DFT results

With SevenNet-0 (machine-learned potential), we obtain for Co incorporated on the Al sublattice (site 1 of 2) in D022 titanium trialuminide (substitution level 1/27) a ΔE_sub of 0.2 eV.
Calculations on Bi substituting for Pd (site 2 of 2) in TiAl3-type Pd3In [I4/mmm] (1 in 24) with r²SCAN+SOC (remark: doubtful: it includes the strain energy of another functional's geometry) yield a ΔE_sub of 1.5 eV.
With rVV10, we obtain for I incorporated on the S sublattice (site 1 of 7) in Hf3ZrS7Se [#156] (substitution level 1/28) a ΔE_sub of 0.7 eV.
Calculations on C incorporated on the N sublattice in manganese(II) nitride [#123] (substitution level 1/16) with DFT-PBEsol yield a ΔE_sub of 1.2 eV.
With PET-OMat-S (machine-learned potential), we obtain for Ti incorporated on the Mn sublattice in V6MnIn intermetallic [#200] (substitution level 1/4) a ΔE_sub of 0.5 eV.
With rVV10, we obtain for Au substituting for Nb in 1T-NbS2 [P-3m1] (1 in 9) a ΔE_sub of 4.3 eV.
With DFT-HSE06, we obtain for Br incorporated on the Te sublattice (site 1 of 2) in Y8GeP3Te4 [#166] (substitution level 1/8) a ΔE_sub of 0.6 eV.
With r²SCAN+SOC, we obtain for Mg incorporated on the Sc sublattice in Sc4Ru3In intermetallic [#123] (substitution level 1/16) (remark: doubtful: it includes the strain energy of another functional's geometry) a ΔE_sub of 1.2 eV.
With r²SCAN+rVV10, we obtain for Cl incorporated on the S sublattice (site 1 of 2) in cadmium sulphide [#59] (substitution level 1/12) a ΔE_sub of 1.0 eV.
With SevenNet-0 (machine-learned potential), we obtain for Pb incorporated on the Al sublattice (site 6 of 7) in InAl7P2As6 [#6] (substitution level 1/14) a ΔE_sub of 1.8 eV.
Calculations on Ru substituting for Sc in Sc4C3 [I-43d] (1 in 16) with DFT-HSE06 (remark: doubtful: it includes the strain energy of another functional's geometry) yield a ΔE_sub of 2.8 eV.
With DFT-HSE06, we obtain for Ga incorporated on the Si sublattice (5-fold site) in lanthanum platinum tin silicide (La2Pt4SnSi3) [#21] (substitution level 1/9) a ΔE_sub of 0.0 eV.